DFT results

α-cristobalite SiO2(101) slab bearing 4.9 single silanols (≡Si-OH) per square nanometer of surface, band of the antisymmetric deformation of CH3 bonded to C (2 modes per cell) at the reacting site before the step O-Ru(EtCp)* + N2H4 → O-Ru(NHNH2)* + EtCpH (earlier: Ru(EtCp)(dmpd) binds at O-H and loses dmpd as Hdmpd; dmpd = 2,4-dimethylpentadienyl), 1.6 nm² cell by r2SCAN+rVV10 (remark: such values missed their lab check in r2SCAN+rVV10) -> lowest harmonic frequency in the band 1486 1/cm, harmonic vibrational frequency of the band's highest mode 1499 1/cm, ν̃_harm (E ⊥ surface) 1488 1/cm, IR frequency in the harmonic approximation, with the E-field along the surface 1499 1/cm